{"formula": "rocksalt indium antimonide", "sg": "Fm-3m, #225", "xc": "DFT-PBEsol", "density of states within about 0.2 eV of the Fermi level [states/eV per atom]": 0.622, "mean Fermi velocity [10⁵ m/s]": 10.19}
{"formula": "ordered Ta0.5Nb0.5C", "sg": "P-6m2, #187", "case": "-0.8% isotropic strain within the (0001) plane", "xc": "DFT (LDA)", "lowest optical phonon at the zone centre (negative if imaginary) [cm⁻¹]": 211.6}
{"formula": "cesium aluminum chromium oxide (CsAlCrO4)", "sg": "Imm2, #44", "xc": "DFT (r2SCAN)", "largest spin moment on one atom [μB]": 1.760}
{"formula": "SnO", "sg": "Pmn21", "case": "-0.5% uniaxial strain along [001]", "xc": "PBE0@PBE", "calculated smallest direct gap [eV]": 3.218, "measured": "unstrained SnO (P4/nmm): smallest direct gap 2.27 eV"}
{"formula": "nickel germanate (Ni2GeO4)", "sg": "Fd-3m, #227", "case": "+1.6% isotropic strain within the (001) plane", "xc": "rigid-ion Morse (force field)", "volume [Å³/atom]": 10.3}
{"formula": "titanium monosilicide (TiSi)", "sg": "Fm-3m, #225", "xc": "DFT (r2SCAN)", "volume [Å³/atom]": 16.5}
{"formula": "δ-AuSn", "sg": "P6_3/mmc, #194", "xc": "PET-MAD-S 1.6 (machine-learned potential)", "lowest optical phonon at the zone centre (negative if imaginary) [cm⁻¹]": 47.89}
{"formula": "FeCoNi2 intermetallic", "sg": "F-43m, #216", "xc": "DFT-PBE", "net magnetic moment [μB/atom]": 1.39}
{"formula": "manganese bismuth sulfide (MnBi2S4)", "case": "2D slab, +1% in-plane biaxial strain", "xc": "DFT-PBEsol", "largest spin moment on one atom [μB]": 4.267, "energy relative to the unstrained cell [meV/atom]": 1.303, "mean in-plane stress, positive in tension [N/m]": 1.288}
{"formula": "MnFe2Co4Ni5 intermetallic", "sg": "Pmmm, #47", "case": "+3.6% [001] uniaxial strain, lateral dimensions fixed", "xc": "MACE-MPA-0 (machine-learned potential)", "energy relative to the unstrained cell [meV/atom]": 11.08, "uniaxial stress, positive in tension [GPa]": 8.597}
{"formula": "ordered Zr0.5Ti0.5Se2", "sg": "Cmmm, #65", "xc": "MACE-MPA-0 (machine-learned potential)", "formation energy [eV/atom]": -1.07}
{"formula": "cubic strontium cobaltite", "xc": "DFT-PBEsol", "density of states within about 0.2 eV of the Fermi level [states/eV per atom]": 0.667, "spin polarisation near the Fermi level [%]": -74.63, "largest spin moment on one atom [μB]": 1.772, "measured": "ordered moment 2.5 μB (cubic perovskite, single crystal, for Co, high-pressure synthesis)"}
{"formula": "ordered Ge0.2Si0.8", "sg": "R-3m, #166", "case": "+1.5% [1-100] uniaxial strain, lateral dimensions fixed", "xc": "DFT-PBE", "mean distance to the nearest neighbour [Å]": 2.379, "shortest distance from Ge to its first shell of neighbours [Å]": 2.410, "longest distance from Ge to its first shell of neighbours [Å]": 2.492}
{"formula": "BIn2Sb3", "sg": "Imm2, #44", "case": "+2.4% [001] uniaxial strain", "xc": "DFT (r2SCAN)", "density of states within about 0.2 eV of the Fermi level [states/eV per atom]": 0.047, "energy relative to the unstrained cell [meV/atom]": 3.381, "uniaxial stress, positive in tension [GPa]": 1.629}
{"formula": "strontium iron tantalum oxide (Sr2FeTaO6)", "sg": "P4/mmm, #123", "xc": "DFT-PBEsol", "formation energy [eV/atom]": -2.69}
{"formula": "InGaAlN3", "sg": "P3m1", "xc": "DFT-PBE", "elastic constant C33 [GPa]": 339.9, "elastic constant C44 [GPa]": 66.37, "Poisson's ratio (Hill average)": 0.278, "Vickers hardness (empirical estimate) [GPa]": 12.23, "longitudinal speed of sound in a polycrystal [km/s]": 6.916, "transverse speed of sound in a polycrystal [km/s]": 3.836}
{"formula": "cesium potassium vanadium fluoride (CsK3V2F12)", "sg": "P-4m2, #115", "xc": "PBE+U", "lattice constant a [Å]": 6.274, "lattice constant c [Å]": 8.288}
{"formula": "barium titanate (BaTiO3)", "sg": "Amm2, #38", "case": "+1.2% isotropic strain within the (001) plane", "xc": "PET-MAD-S 1.6 (machine-learned potential)", "energy relative to the unstrained cell [meV/atom]": 3.700, "mean in-plane stress, positive in tension [GPa]": 3.706}
{"formula": "Ta2NbCo9", "sg": "P-3m1", "case": "+1.5% uniaxial strain along [11-20]", "xc": "DFT (r2SCAN)", "volume [Å³/atom]": 11.8}
{"formula": "sodium titanium molybdenum oxide (Na2TiMoO6)", "sg": "R3, #146", "case": "+3% isotropic strain within the (0001) plane", "xc": "rev-vdW-DF2", "mean electron effective mass [m_e]": 1.30}
{"formula": "Nb2V2GeSi", "sg": "P4mm", "xc": "DFT-PBE", "density of states within about 0.2 eV of the Fermi level [states/eV per atom]": 0.515}
{"formula": "In3GaAs4", "sg": "Pmm2", "xc": "DFT-PBEsol", "volume [Å³/atom]": 26.8}
{"formula": "tantalum niobium oxide (TaNbO5)", "sg": "Pmc2_1, #26", "case": "-3% [100] uniaxial strain", "xc": "DFT-PBEsol", "volume [Å³/atom]": 12.1}
{"formula": "Al3As2Sb", "sg": "I-4m2, #119", "xc": "DFT-PBEsol", "elastic constant C13 [GPa]": 49.11, "elastic constant C33 [GPa]": 95.03, "elastic constant C44 [GPa]": 44.59, "Poisson's ratio (Hill average)": 0.272, "Vickers hardness (empirical estimate) [GPa]": 5.276, "longitudinal speed of sound in a polycrystal [km/s]": 5.340}